Simulation summary

bismuth(III) oxyiodide (space group C2/m, #12)
functional: rVV10
remark: without LO-TO splitting
maximum zone-center phonon frequency (no LO-TO splitting): 471 1/cm

SnHg4Se5 (space group I-4), on the lattice of SnCd4Se5
functional: DFT-PBEsol
remark: without LO-TO splitting
maximum zone-center phonon frequency (no LO-TO splitting): 174 1/cm

NaLuPo2 (space group R-3m, #166), [11-20] axis strained by +2.4%, remaining dimensions unchanged
functional: DFT (r2SCAN)
remark: without LO-TO splitting
maximum zone-center phonon frequency (no LO-TO splitting): 143 1/cm

TaNbVN3 (tantalum niobium vanadium nitride) (space group P3, #143)
functional: PET-OMat-S (machine-learned potential)
remark: without LO-TO splitting
maximum zone-center phonon frequency (no LO-TO splitting): 664 1/cm

TaNb2 intermetallic (space group Cmcm, #63)
functional: hybrid DFT (HSE06)
remark: without LO-TO splitting
maximum zone-center phonon frequency (no LO-TO splitting): 199 1/cm

MgAgCu2 (space group I4/mmm)
functional: MACE-MPA-0 (machine-learned potential)
remark: without LO-TO splitting
maximum zone-center phonon frequency (no LO-TO splitting): 264 1/cm

Mg7ZnGe4 (magnesium zinc germanide) (space group P-43m, #215)
functional: DFT-PBEsol
remark: without LO-TO splitting
maximum zone-center phonon frequency (no LO-TO splitting): 320 1/cm

RbGaTe2 (rubidium gallium telluride) (space group I4/mcm, #140)
functional: DFT (r2SCAN)
remark: without LO-TO splitting
maximum zone-center phonon frequency (no LO-TO splitting): 225 1/cm